Simulation summary

According to HSE06 hybrid DFT, the cadmium nitride CdN6 (No. 5) (under an applied pressure of 15 GPa) has a calculated Eg (direct) of 2.446 eV.
At the AM05 level, the indium gallium nitride In2Ga3N5 (No. 119) (remark: doubtful: it includes the strain energy of another functional's geometry) shows an enthalpy of formation of -0.37 eV per atom.
At the HSE06 hybrid DFT level, Cd2HgSeTeS (C2) shows a maximum zone-centre phonon frequency ω_max of the modelled cell of 262.3 cm⁻¹ and an alloy formation enthalpy from the Imm2 parent compounds Cd2HgSeTe2 and Cd2HgSeS2 of 8.725 meV per atom.
At the DFT (PBEsol) level, LaIn2BiTe4 (P2/m) shows a Hill shear modulus of 17.46 GPa, an E_VRH of 44.22 GPa, a Voigt-Reuss-Hill Poisson ratio ν_VRH of 0.266, a longitudinal wave velocity of the polycrystalline aggregate of 2.868 km/s, a shear sound speed (polycrystalline) of 1.619 km/s and a θD from elastic constants of 165.7 K.
At the DFT-LDA level, the rubidium scandium fluoride RbSc2F7 (No. 65) shows a calculated Eg (direct) of 6.051 eV.
At the PET-OMat-S (machine-learned potential) level, Sc2MoZn5 intermetallic (No. 107) shows a stiffness matrix element C44 of 64.31 GPa and a Voigt-Reuss-Hill Poisson ratio ν_VRH of 0.333.
According to HSE06 hybrid DFT, La7In intermetallic (No. 225) has a mean atomic volume of 35.2 Å3/atom.
At the MACE-MPA-0 (machine-learned potential) level, the calcium bismuth oxide Ca4Bi2O (No. 139) shows a mean atomic volume of 27.4 Å3/atom.
According to HSE06 hybrid DFT, MgZn7S7Se (No. 156) has a calculated Eg (direct) of 2.946 eV.
According to PBEsol+D3, iodine trichloride (ICl3) (No. 2) (remark: without LO-TO splitting) has a highest phonon wavenumber at q = 0 (without LO–TO splitting) of 333 cm⁻¹.
At the r2SCAN+D3(BJ)-ATM level, SOBr2 (No. 11) shows a calculated Eg (direct) of 2.783 eV.
At the HSE12s level, Zn3Al intermetallic (No. 166) (remark: doubtful) shows an electronic density of states near the Fermi level (within about 0.2 eV) of 0.265 states/eV per atom and an average Fermi velocity of 11.45 10⁵ m/s.